Calculations on the lanthanum platinum silicide LaPt2Si in R-3m, rhombohedral (-1% uniaxial strain along [11-20]) with DFT (PBEsol) yield a theoretical band gap of 0.0 eV.
With PET-OMat-S (machine-learned potential), we obtain for Sc2Ti2O7 in C2/m (+0.75% biaxial strain in the (010) plane) an energy relative to the unstrained cell of 1.011 meV/atom and a mean in-plane stress, positive in tension of 1.558 GPa.